Within RPBE, B2 Mo<sub>0.5</sub>W<sub>0.5</sub> (remark: doubtful: it includes the strain energy of another functional's geometry) is found to have an enthalpy of mixing ΔH<sub>mix</sub> with respect to pure Im-3m molybdenum and Im-3m tungsten of 5.899 meV atom⁻¹.

ordered Mo<sub>0.25</sub>W<sub>0.75</sub> (Fm-3m) was studied in RPBE (remark: doubtful: it includes the strain energy of another functional's geometry), where its enthalpy of mixing ΔH<sub>mix</sub> with respect to pure Im-3m molybdenum and Im-3m tungsten equals 3.380 meV atom⁻¹.